Formula, Symmetry, System, Method, Result
Hf₂ZrIrAu₂Al₃, "Amm2, #38", -, r2SCAN, lattice constant a 4.107 Å; lattice constant b 11.69 Å; lattice constant c 6.705 Å; density 11.51 g/cm³; mean distance to the nearest neighbour 2.651 Å; shortest distance between two atoms 2.598 Å
IrSn2, Fm-3m, "Ti substituting for Sn, 1 in 16", r2SCAN, lattice constant a 6.340 Å; mean distance from the doped site to its 4 nearest neighbours 2.656 Å; change in volume per atom -1.034 %
PtV₂Te₆, "C2/m, #12", -, r2SCAN+D3(BJ), lattice constant a 13.79 Å; lattice constant b 3.848 Å; lattice constant c 9.026 Å; density 7.576 g/cm³; mean distance to the nearest neighbour 2.666 Å; β of the conventional cell 103.6 °
Zr₄CoPd, "P4/mcc, #124", -, r2SCAN, lattice constant a 6.493 Å; lattice constant c 5.469 Å; density 7.638 g/cm³; mean distance to the nearest neighbour 2.699 Å; shortest distance between two atoms 2.692 Å